Simulation summary

| formula | space group | theory | remark | result |
|---|---|---|---|---|
| NiRh<sub>5</sub> | P-6m2 | DFT-PBEsol | - | c-axis Drude plasma frequency 5.848 eV; bulk resistivity × MFP, directional mean 4.818 10⁻¹⁶ Ω m²; basal-plane ρλ 4.650 10⁻¹⁶ Ω m²; ρλ product along [001] 5.194 10⁻¹⁶ Ω m²; polycrystalline Poisson's ratio ν (Hill average) 0.324; longitudinal sound velocity v<sub>l</sub> (polycrystalline) 5.912 km s⁻¹ |
| La2NiSi | R3m | DFT-PBEsol | doubtful | c-axis Drude plasma frequency 2.494 eV; ρλ product along [001] 29.42 10⁻¹⁶ Ω m² |
| BaLaCu<sub>2</sub>As<sub>2</sub> | P-3m1 | DFT (r2SCAN) | doubtful | c-axis Drude plasma frequency 0.685 eV; ρλ product along [001] 204.5 10⁻¹⁶ Ω m² |